First-principles data

Calculations on monoclinic PdPt5Zn6 [P2/m] with r2SCAN meta-GGA yield a Pd 4d orbital occupancy per atom of 9.5, an occupied Pd 4d band center relative to the Fermi level of -3.18 eV, a Pt 5d orbital occupancy per atom of 9.3, an occupied Pt 5d band center relative to the Fermi level of -3.40 eV, a Zn 3d orbital occupancy per atom of 10 and an occupied Zn 3d band center relative to the Fermi level of -7.43 eV.